We ran linear response in PBEsol on Nb₂B in Cmcm, #63 and found that its λ is 0.42.

We ran linear response in PBEsol on Ni₂CuCdN in P4/mmm, #123 and found that its λ is 0.18.

We ran linear response in PBEsol on K₂In₇ in P3̄m1, #164 and found that its λ is 0.82.

We ran linear response in PBEsol on AcTc₂Si₂ in I4/mmm, #139 and found that its λ is 0.62.